Calculated properties

According to HSE06 on r2SCAN geometries, Mn-doped β-Ga2O3 (C2/m, 8.33% of Ga sites substituted, 3.2×10²¹ cm⁻³) (periodically repeated neutral dopants, site with 6 O neighbors and point symmetry m, r2SCAN lattice constants of the pristine host, no SOC) (remark: not checked against measurements; another form is close in energy, and other methods may prefer it) has a shift of the valence band edge on doping (aligned at the host's cores) of 0.000 eV, a spectral weight kept by the valence band edge of 91 %, a share of the valence band edge on Mn of 0.8 %, a spin splitting of the valence band edge (minority minus majority) of 0.048 eV, a shift of the conduction band edge on doping (aligned at the host's cores) of 0.211 eV and a spectral weight kept by the conduction band edge of 94 %. According to r2SCAN on r2SCAN+rVV10 geometries, hexagonal WSe2 (2H, P63/mmc) with 6.25% Te occupancy of the Se site (2.0×10²¹ Te atoms/cm³) (bulk layered structure, periodically repeated neutral impurities, r2SCAN+rVV10 lattice of the pure host, spin-orbit coupling not included) (remark: not checked against measurements) has a shift of the valence band edge on doping (aligned at the host's cores) of 0.017 eV, a spectral weight kept by the valence band edge of 98 %, a share of the valence band edge on Te of 1.3 %, a shift of the conduction band edge on doping (aligned at the host's cores) of -0.032 eV, a spectral weight kept by the conduction band edge of 98 % and a share of the conduction band edge on Te of 4.4 %. At the TASK on r2SCAN geometries level, α-Ga2O3 (R-3c) with Sb on 6.25% of the Ga sites (2.6×10²¹ cm⁻³) (periodic array of neutral dopants, at the undoped r2SCAN lattice, no spin-orbit coupling) (remark: not checked against measurements) shows a shift of the valence band edge on doping (aligned at the host's cores) of -0.044 eV, a spectral weight kept by the valence band edge of 94 % and a share of the valence band edge on Sb of 0.8 %. At the LAK on r2SCAN geometries level, Sb-site-doped InSb (F-43m) with 4.5×10²⁰ N atoms per cm³ (3.12% of that sublattice) (ordered neutral dopants, r2SCAN+rVV10 lattice parameters of the pristine host, spin-orbit coupling neglected) (remark: not checked against measurements; the doped cell's gap is inverted; the doped cell is a semimetal) shows a shift of the valence band edge on doping (aligned at the host's cores) of -0.034 eV, a spectral weight kept by the valence band edge of 92 %, a share of the valence band edge on N of 1.0 %, a shift of the conduction band edge on doping (aligned at the host's cores) of -0.585 eV, a spectral weight kept by the conduction band edge of 58 % and a share of the conduction band edge on N of 3.6 %. At the LAK on r2SCAN geometries level, Al-site-doped AlP (F-43m) with 7.6×10²⁰ Si atoms per cm³ (3.12% of that sublattice) (periodic charge-neutral doping, pristine r2SCAN lattice constants, SOC not included) (remark: not checked against measurements) shows a shift of the valence band edge on doping (aligned at the host's cores) of -0.034 eV, a spectral weight kept by the valence band edge of 99 %, a share of the valence band edge on Si of 0.3 %, a shift of the conduction band edge on doping (aligned at the host's cores) of -0.064 eV, a spectral weight kept by the conduction band edge of 97 % and a share of the conduction band edge on Si of 4.5 %. According to TASK on r2SCAN geometries, titanium-doped rutile GeO2 (P42/mnm), 2.08% Ge-site substitution, 7.5×10²⁰ cm⁻³ (periodic charge-neutral doping, pristine r2SCAN lattice constants, SOC not included) (remark: not checked against measurements) has a shift of the valence band edge on doping (aligned at the host's cores) of -0.003 eV, a spectral weight kept by the valence band edge of 100 %, a share of the valence band edge on Ti of 0.0 %, a shift of the conduction band edge on doping (aligned at the host's cores) of 0.092 eV, a spectral weight kept by the conduction band edge of 97 % and a share of the conduction band edge on Ti of 0.3 %. According to LAK on r2SCAN geometries, Si3Ge:Te (P-4m2, [Te] = 1.9×10²⁰ cm⁻³, 0.521% of Si sites) (ordered alloy, charge-neutral dopants repeated periodically, Si_2Ge_2-coordinated site, cell at the pristine-host r2SCAN lattice, site symmetry mm2 (C2v), spin-orbit omitted) (remark: not checked against measurements; another form is close in energy, and other methods may prefer it) has a shift of the valence band edge on doping (aligned at the host's cores) of -0.016 eV, a spectral weight kept by the valence band edge of 98 %, a share of the valence band edge on Te of 0.4 %, a spin splitting of the valence band edge (minority minus majority) of 0.001 eV, a shift of the conduction band edge on doping (aligned at the host's cores) of -0.041 eV and a spectral weight kept by the conduction band edge of 98 %. At the LAK on r2SCAN geometries level, In-site-doped InP (F-43m) with 3.1×10²⁰ Ga atoms per cm³ (1.56% of that sublattice) (ordered neutral dopants, r2SCAN+rVV10 lattice parameters of the pristine host, spin-orbit coupling neglected) (remark: not checked against measurements) shows a shift of the valence band edge on doping (aligned at the host's cores) of -0.003 eV, a spectral weight kept by the valence band edge of 100 %, a share of the valence band edge on Ga of 0.2 %, a shift of the conduction band edge on doping (aligned at the host's cores) of -0.019 eV, a spectral weight kept by the conduction band edge of 99 % and a share of the conduction band edge on Ga of 1.2 %. According to TASK on r2SCAN geometries, anatase TiO2 (I41/amd) with Cl on 3.12% of the O sites (1.8×10²¹ cm⁻³) (periodic array of neutral dopants, at the undoped r2SCAN lattice, site symmetry m, no spin-orbit coupling) (remark: not checked against measurements) has a shift of the valence band edge on doping (aligned at the host's cores) of -0.100 eV, a spectral weight kept by the valence band edge of 79 %, a share of the valence band edge on Cl of 2.4 %, a shift of the conduction band edge on doping (aligned at the host's cores) of 0.117 eV, a spectral weight kept by the conduction band edge of 88 % and a share of the conduction band edge on Cl of 0.1 %. At the LAK on r2SCAN geometries level, Ga-site-doped GaSb (F-43m) with 5.5×10²⁰ Si atoms per cm³ (3.12% of that sublattice) (ordered neutral dopants, r2SCAN+rVV10 lattice parameters of the pristine host, spin-orbit coupling neglected) (remark: not checked against measurements) shows a shift of the valence band edge on doping (aligned at the host's cores) of -0.052 eV, a spectral weight kept by the valence band edge of 99 %, a share of the valence band edge on Si of 0.4 %, a shift of the conduction band edge on doping (aligned at the host's cores) of -0.087 eV, a spectral weight kept by the conduction band edge of 98 % and a share of the conduction band edge on Si of 4.4 %. According to r2SCAN, Te-substituted InN (P63mc, N-site dopant fraction 6.25%, dopant concentration 2.0×10²¹ cm⁻³) (periodic charge-neutral doping, pristine r2SCAN lattice constants, SOC not included) (remark: not checked against measurements) has a shift of the valence band edge on doping (aligned at the host's cores) of 0.172 eV, a spectral weight kept by the valence band edge of 61 % and a share of the valence band edge on Te of 25 %. At the HSE06 on r2SCAN geometries level, MgZnO2(Pmc21):H_O 3.12%, 1.3×10²¹ cm⁻³ (ordered alloy, periodic array of neutral dopants, site beside 2 Mg and 2 Zn, at the undoped r2SCAN lattice, site symmetry m, no spin-orbit coupling) (remark: not checked against measurements; another form is close in energy, and other methods may prefer it) shows a shift of the valence band edge on doping (aligned at the host's cores) of -0.060 eV, a spectral weight kept by the valence band edge of 88 %, a share of the valence band edge on H of 0.0 %, a shift of the conduction band edge on doping (aligned at the host's cores) of 0.043 eV, a spectral weight kept by the conduction band edge of 95 % and a share of the conduction band edge on H of 2.7 %. At the HSE06 on r2SCAN geometries level, In-site-doped InAs (F-43m) with 5.6×10²⁰ Al atoms per cm³ (3.12% of that sublattice) (ordered neutral dopants, r2SCAN+rVV10 lattice parameters of the pristine host, spin-orbit coupling neglected) (remark: not checked against measurements) shows a shift of the valence band edge on doping (aligned at the host's cores) of -0.021 eV, a spectral weight kept by the valence band edge of 99 %, a share of the valence band edge on Al of 0.3 %, a shift of the conduction band edge on doping (aligned at the host's cores) of 0.008 eV, a spectral weight kept by the conduction band edge of 100 % and a share of the conduction band edge on Al of 1.1 %. At the LAK on r2SCAN geometries level, Si3Ge (P-4m2) with S on 6.25% of the Ge sites (7.5×10²⁰ cm⁻³) (ordered alloy, periodic array of neutral dopants, at the undoped r2SCAN lattice, no spin-orbit coupling) (remark: not checked against measurements; its carriers are neither clearly free nor bound) shows a shift of the valence band edge on doping (aligned at the host's cores) of -0.104 eV, a spectral weight kept by the valence band edge of 95 % and a share of the valence band edge on S of 1.6 %. According to HSE06 on r2SCAN geometries, the P-4m2 phase of GaAlAs2 in which cadmium substitutes for 12.5% of the gallium atoms (1.4×10²¹ dopants per cm³) (chemically ordered alloy, periodic neutral impurities, r2SCAN lattice of the undoped host, spin-orbit coupling neglected) (remark: not checked against measurements) has a shift of the valence band edge on doping (aligned at the host's cores) of 0.177 eV, a spectral weight kept by the valence band edge of 91 %, a share of the valence band edge on Cd of 4.7 %, a shift of the conduction band edge on doping (aligned at the host's cores) of 0.187 eV, a spectral weight kept by the conduction band edge of 91 % and a share of the conduction band edge on Cd of 2.8 %. According to TASK on r2SCAN geometries, Mn-substituted ZnO (P63mc, Zn-site dopant fraction 1.39%, dopant density 5.9×10²⁰ cm⁻³) (periodic charge-neutral doping, pristine r2SCAN lattice constants, SOC not included) (remark: not checked against measurements) has a shift of the valence band edge on doping (aligned at the host's cores) of -0.034 eV, a spectral weight kept by the valence band edge of 86 %, a share of the valence band edge on Mn of 1.2 %, a spin splitting of the valence band edge (minority minus majority) of 0.039 eV, a shift of the conduction band edge on doping (aligned at the host's cores) of 0.019 eV and a spectral weight kept by the conduction band edge of 99 %. At the LAK on r2SCAN geometries level, Sn-substituted InN (P63mc, In-site dopant fraction 6.25%, dopant concentration 2.0×10²¹ cm⁻³) (periodic charge-neutral doping, pristine r2SCAN lattice constants, SOC not included) (remark: not checked against measurements) shows a shift of the valence band edge on doping (aligned at the host's cores) of -0.055 eV, a spectral weight kept by the valence band edge of 89 %, a share of the valence band edge on Sn of 0.3 %, a shift of the conduction band edge on doping (aligned at the host's cores) of -0.187 eV, a spectral weight kept by the conduction band edge of 97 % and a share of the conduction band edge on Sn of 4.2 %. According to TASK on r2SCAN geometries, MgZnO2(Pmc21):Ce_Zn 12.5%, 2.6×10²¹ cm⁻³ (chemically ordered alloy, periodic neutral impurities, r2SCAN lattice of the undoped host, spin-orbit coupling neglected) (remark: not checked against measurements; its carriers are neither clearly free nor bound) has a shift of the valence band edge on doping (aligned at the host's cores) of -0.131 eV, a spectral weight kept by the valence band edge of 85 %, a share of the valence band edge on Ce of 0.2 % and a spin splitting of the valence band edge (minority minus majority) of 0.003 eV. At the r2SCAN level, 4H-SiC (P63mc) with Se on 6.25% of the Si sites (3.0×10²¹ cm⁻³) (periodic array of neutral dopants, site beside 4 C (quasi-cubic), at the undoped r2SCAN lattice, site symmetry m, no spin-orbit coupling) (remark: not checked against measurements; another form is close in energy, and other methods may prefer it) shows a shift of the valence band edge on doping (aligned at the host's cores) of -0.054 eV, a spectral weight kept by the valence band edge of 86 % and a share of the valence band edge on Se of 3.2 %. According to r2SCAN, rutile GeO2 (P42/mnm) with W on 6.25% of the Ge sites (2.2×10²¹ cm⁻³) (periodic array of neutral dopants, at the undoped r2SCAN lattice, site symmetry mmm, no spin-orbit coupling) (remark: not checked against measurements; another form is close in energy, and other methods may prefer it; dopant states pin the Fermi level, so the carrier count is an estimate) has a shift of the valence band edge on doping (aligned at the host's cores) of -0.044 eV, a spectral weight kept by the valence band edge of 99 %, a share of the valence band edge on W of 0.1 %, a spin splitting of the valence band edge (minority minus majority) of 0.017 eV, a shift of the conduction band edge on doping (aligned at the host's cores) of 0.250 eV and a spectral weight kept by the conduction band edge of 92 %. At the r2SCAN level, Al-site-doped AlAs (F-43m) with 3.4×10²⁰ C atoms per cm³ (1.56% of that sublattice) (periodic charge-neutral doping, pristine r2SCAN lattice constants, SOC not included) (remark: not checked against measurements) shows a shift of the valence band edge on doping (aligned at the host's cores) of 0.011 eV, a spectral weight kept by the valence band edge of 99 %, a share of the valence band edge on C of 0.2 %, a spin splitting of the valence band edge (minority minus majority) of 0.005 eV, a shift of the conduction band edge on doping (aligned at the host's cores) of -0.010 eV and a spectral weight kept by the conduction band edge of 96 %. According to r2SCAN, Ga-site-doped GaSb (F-43m) with 2.7×10²⁰ Be atoms per cm³ (1.56% of that sublattice) (ordered neutral dopants, r2SCAN+rVV10 lattice parameters of the pristine host, spin-orbit coupling neglected) (remark: not checked against measurements) has a shift of the valence band edge on doping (aligned at the host's cores) of 0.023 eV, a spectral weight kept by the valence band edge of 99 %, a share of the valence band edge on Be of 0.3 %, a shift of the conduction band edge on doping (aligned at the host's cores) of 0.036 eV, a spectral weight kept by the conduction band edge of 98 % and a share of the conduction band edge on Be of 0.2 %. At the LAK on r2SCAN geometries level, rutile GeO2 (P42/mnm) containing 2.2×10²¹ cm⁻³ substitutional Nb on Ge sites (6.25% site fraction) (periodic charge-neutral doping, pristine r2SCAN lattice constants, SOC not included) (remark: not checked against measurements) shows a shift of the valence band edge on doping (aligned at the host's cores) of -0.032 eV, a spectral weight kept by the valence band edge of 99 %, a share of the valence band edge on Nb of 0.1 %, a spin splitting of the valence band edge (minority minus majority) of -0.002 eV, a shift of the conduction band edge on doping (aligned at the host's cores) of 0.303 eV and a spectral weight kept by the conduction band edge of 90 %. According to TASK on r2SCAN geometries, MgZnO2 (space group 26, Pmc2₁) with an In concentration of 6.6×10²⁰ cm⁻³ on Zn sites (3.12% of them) (chemically ordered alloy, periodic neutral impurities, r2SCAN lattice of the undoped host, spin-orbit coupling neglected) (remark: not checked against measurements) has a shift of the valence band edge on doping (aligned at the host's cores) of -0.018 eV, a spectral weight kept by the valence band edge of 96 %, a share of the valence band edge on In of 0.0 %, a shift of the conduction band edge on doping (aligned at the host's cores) of -0.209 eV, a spectral weight kept by the conduction band edge of 94 % and a share of the conduction band edge on In of 9.5 %. According to LAK on r2SCAN geometries, the F-43m phase of BP with Ge-for-P substitution at 3.12% of the P positions (doping level 1.3×10²¹ cm⁻³) (periodic charge-neutral doping, pristine r2SCAN lattice constants, SOC not included) (remark: not checked against measurements) has a shift of the valence band edge on doping (aligned at the host's cores) of 0.210 eV, a spectral weight kept by the valence band edge of 91 %, a share of the valence band edge on Ge of 6.0 %, a shift of the conduction band edge on doping (aligned at the host's cores) of 0.079 eV, a spectral weight kept by the conduction band edge of 98 % and a share of the conduction band edge on Ge of 0.9 %. According to LAK on r2SCAN geometries, 4H-SiC (space group P6₃mc) with 1.56% of the Si atoms replaced by Ti (7.6×10²⁰ cm⁻³) (neutral dopant in a periodic supercell, quasi-cubic site with 4 C neighbors, undoped r2SCAN lattice parameters, 3m site symmetry, without SOC) (remark: not checked against measurements; another form is close in energy, and other methods may prefer it) has a shift of the valence band edge on doping (aligned at the host's cores) of -0.046 eV, a spectral weight kept by the valence band edge of 97 %, a share of the valence band edge on Ti of 0.9 %, a shift of the conduction band edge on doping (aligned at the host's cores) of -0.078 eV, a spectral weight kept by the conduction band edge of 74 % and a share of the conduction band edge on Ti of 18 %. According to LAK on r2SCAN geometries, Al-site-doped AlAs (F-43m) with 6.8×10²⁰ Zn atoms per cm³ (3.12% of that sublattice) (periodic charge-neutral doping, pristine r2SCAN lattice constants, SOC not included) (remark: not checked against measurements) has a shift of the valence band edge on doping (aligned at the host's cores) of 0.121 eV, a spectral weight kept by the valence band edge of 91 %, a share of the valence band edge on Zn of 3.8 %, a shift of the conduction band edge on doping (aligned at the host's cores) of 0.062 eV, a spectral weight kept by the conduction band edge of 99 % and a share of the conduction band edge on Zn of 1.1 %. According to r2SCAN, 4H-SiC (P63mc) with Cd on 6.25% of the C sites (3.0×10²¹ cm⁻³) (periodic array of neutral dopants, site beside 4 Si (hexagonal), at the undoped r2SCAN lattice, site symmetry 3m, no spin-orbit coupling) (remark: not checked against measurements; the structure may be peculiar to so small a cell; another form is close in energy, and other methods may prefer it) has a shift of the valence band edge on doping (aligned at the host's cores) of -0.265 eV, a spectral weight kept by the valence band edge of 71 % and a share of the valence band edge on Cd of 0.3 %. At the HSE06 on r2SCAN geometries level, In2O3 (Ia-3) at a substitutional I doping level of 1.9×10²¹/cm³ (4.17% of O positions) (periodic charge-neutral doping, pristine r2SCAN lattice constants, SOC not included) (remark: not checked against measurements) shows a shift of the valence band edge on doping (aligned at the host's cores) of -0.093 eV, a spectral weight kept by the valence band edge of 83 %, a share of the valence band edge on I of 7.3 %, a shift of the conduction band edge on doping (aligned at the host's cores) of -0.137 eV, a spectral weight kept by the conduction band edge of 91 % and a share of the conduction band edge on I of 2.9 %. At the r2SCAN level, MgZnO2 (Pmc21) with Ga on 12.5% of the Mg sites (2.6×10²¹ cm⁻³) (ordered alloy, periodic array of neutral dopants, at the undoped r2SCAN lattice, no spin-orbit coupling) (remark: not checked against measurements) shows a shift of the valence band edge on doping (aligned at the host's cores) of -0.087 eV, a spectral weight kept by the valence band edge of 97 %, a share of the valence band edge on Ga of 0.5 %, a shift of the conduction band edge on doping (aligned at the host's cores) of -0.313 eV, a spectral weight kept by the conduction band edge of 96 % and a share of the conduction band edge on Ga of 6.4 %. According to TASK on r2SCAN geometries, P-site-doped GaP (F-43m) with 3.9×10²⁰ O atoms per cm³ (1.56% of that sublattice) (periodic charge-neutral doping, pristine r2SCAN lattice constants, SOC not included) (remark: not checked against measurements) has a shift of the valence band edge on doping (aligned at the host's cores) of -0.034 eV, a spectral weight kept by the valence band edge of 96 %, a share of the valence band edge on O of 0.4 %, a spin splitting of the valence band edge (minority minus majority) of 0.005 eV, a shift of the conduction band edge on doping (aligned at the host's cores) of 0.024 eV and a spectral weight kept by the conduction band edge of 96 %. At the HSE06 on r2SCAN geometries level, Zn2SnO4 (P4122) with Zr on 25% of the Sn sites (3.1×10²¹ cm⁻³) (periodic array of neutral dopants, at the undoped r2SCAN lattice, no spin-orbit coupling) (remark: not checked against measurements) shows a shift of the valence band edge on doping (aligned at the host's cores) of -0.012 eV, a spectral weight kept by the valence band edge of 98 %, a share of the valence band edge on Zr of 0.2 %, a shift of the conduction band edge on doping (aligned at the host's cores) of 0.318 eV, a spectral weight kept by the conduction band edge of 88 % and a share of the conduction band edge on Zr of 1.2 %.